When the reaction Ge-O-H* + GaMe3 → Ge-O-GaMe2* + CH4 (next cycle's ligand exchange; following O-H* + GeCl4 → O-GeCl3* + HCl and then O-GeCl3* + H2O → O-GeCl2(OH)* + HCl and then O-GeCl2(OH)* + H2O → O-GeCl(OH)2* + HCl and then O-GeCl(OH)2* + H2O → O-Ge(OH)3* + HCl; the grafted Ge is bonded to one O of the surface) on α-cristobalite SiO₂(101) with a single-silanol density of 4.9 nm⁻² (simulation box cross-sectional area: 1.63 nm2) is calculated with transition-state theory on rev-vdW-DF2//r²SCAN+rVV10 (remark: r2SCAN+rVV10 missed its lab check on barriers), the log10 of the rate constant of crossing the barrier in s⁻¹ (from the adsorbed state, 300 °C) is 7.6 and the log10 of the rate constant of crossing the barrier in s⁻¹ (from the adsorbed state, 400 °C) is 8.4.